Calculated properties

With GGA-PBE, we obtain for B4PN3 in P-43m an empirically predicted hardness HV of 39.44 GPa, a speed of sound (longitudinal, polycrystalline) of 13.85 km/s, a transverse sound velocity vt of the polycrystalline aggregate of 8.949 km/s and a Debye temperature from elastic constants of 1501 K. Calculations on a (110) slab of B1 MgO (15.0-Å-thick slab) with GGA-PBE yield an electron affinity χ of 2.54 eV. When MgO (rocksalt, Fm-3m) is measured, the electron affinity is 0.85 eV (300 K). With B3LYP, we obtain for rock-salt KCl in Fm-3m a calculated largest gap near EF of 6.674 eV and a calculated energy gap between occupied and unoccupied states of 6.674 eV. Experiment gives it a band gap of 8.6 eV (rocksalt, 80 K, direct, Γ15(3/2)-Γ1 interband threshold, optical absorption). Calculations on Ni2PdPtSi2Ge2 in Pm with GGA-PBEsol yield an atomic volume of 14.0 Å^3/atom. Calculations on the (110) surface of Fe2CoNi in Pmmm (8.1 Å film) with MACE-MPA-0 (machine-learned potential) yield a surface energy σ of 2.10 J/m^2. With PET-OMAD-S (machine-learned potential), we obtain for the point defect V_N^{×} in TaTiCN in R3m (28 atoms per supercell, pure elements as reference) a formation energy E_f of 2.31 eV. With DFT-LDA, we obtain for NiFe7B4 in Amm2 (remark: doubtful: it includes the strain energy of another functional's geometry) a formation energy per atom of -0.35 eV/atom. With GGA-PBEsol, we obtain for a (010) slab of V3Hf in Cmmm (9.2-Å-thick slab) an E_vac − EF of 4.31 eV. With GGA-PBEsol, we obtain for a film, in (110) orientation, of BiGa (roughly 13 Å in thickness, outermost Bi sites occupied by P) (remark: doubtful) a DOS within ~0.2 eV of EF of 0.143 states/eV per atom. With GGA-PBE, we obtain for a (010) slab of TaScO4 in C2/c (10.8-Å-thick slab) an electron affinity χ of 2.88 eV. Calculations on Pt3TiSSe7 in Pm with DFT-LDA (remark: doubtful) yield a DOS within ~0.4 eV of EF of 0.246 states/eV per atom. With GGA-PBE, we obtain for the (100) surface of InAl2P3 in Cmc21 (12.0 Å film) an ionization potential (IP) of 5.72 eV. Calculations on the point defect Nb_Re in ReWO6 in P4/mmm (substitution level 1/4) with GGA-PBE yield a DOS within ~0.4 eV of EF of 0.122 states/eV per atom. Calculations on MnLiAs in P4/nmm with PET-OMat-S (machine-learned potential) (remark: not the ground state) yield a formation energy per atom of -0.34 eV/atom. With r2SCAN meta-GGA, we obtain for a (11-20) slab of A7 Sb (8.8-Å-thick slab) (remark: doubtful) a DOS within ~0.2 eV of EF of 0.141 states/eV per atom. Calculations on the (11-20) surface of GaAl3O6 in R-3 (4.8 Å film) with GGA-PBEsol yield an ionization potential (IP) of 6.93 eV.